Computed values

formula  symmetry  case  theory  remark  ΔE_sub [eV]
AgSbSeTe  P3m1  Cl atom occupying a Se lattice site, doped at 1 in 9, biaxially strained by -2% in the (0001) plane  PET-OMat-S (machine-learned potential)  -  -0.58
HgSiN2  R3m  Ga atom occupying a Si lattice site, on 1 of 7 sublattice sites  DFT-PBEsol  -  0.57
K3BaSe2Cl  P4/mmm  S atom occupying a Cl lattice site, on 1 of 4 sublattice sites  PET-MAD-S 1.6 (machine-learned potential)  -  1.80
Hf2ZrSe4Te2  P3m1  P substituting for Se (site 4 of 4), 1 in 16  PET-MAD-S 1.6 (machine-learned potential)  doubtful: it includes the strain energy of another functional's geometry  1.86
ZrNi2  Fd-3m  Co atom occupying a Ni lattice site, on 1 of 16 sublattice sites  PET-OMat-S (machine-learned potential)  -  0.11
YSc4InN6  Cm  Sn atom occupying a Sc lattice site (site 3 of 4), on 1 of 8 sublattice sites  DFT-r2SCAN  -  5.65
ordered GaSb0.5P0.5  P-4m2  As atom occupying a P lattice site, on 1 of 8 sublattice sites  PET-MAD-S 1.6+D3(BJ) (machine-learned potential)  -  -0.05
Nb2Cd3P4  P-43m  Al atom occupying a Cd lattice site, on 1 of 12 sublattice sites  DFT-PBEsol  -  -0.96
TiTaC2  Pmmn  Hf atom occupying a Ti lattice site, on 1 of 8 sublattice sites  r2SCAN+SOC  doubtful: it includes the strain energy of another functional's geometry  0.12
Cu10Hg2Sb4S13  I-42m  Ca atom occupying a Cu lattice site (site 1 of 3), on 1 of 10 sublattice sites  DFT-PBEsol  -  -2.77
Ti3VSi2Ge2  Pmmm  In atom occupying a Ge lattice site, on 1 of 8 sublattice sites  DFT-r2SCAN  -  1.16
CrTaO4  Cmmm  Nb atom occupying a Ta lattice site, on 1 of 4 sublattice sites  PW91  doubtful: it includes the strain energy of another functional's geometry  0.68